Calculated properties

With r²SCAN+D3(BJ), we obtain for ordered NbW$_{0.5}$Mo$_{0.5}$Se$_4$ in Pmm2 a maximum first-shell Se–neighbour separation r$_{max}$ of 2.604 Å. With MACE-MPA-0 (machine-learned potential), we obtain for Sc$_3$YIn$_2$Ga$_3$P$_9$ in P31m a formation energy from the elements of -0.6 eV per atom.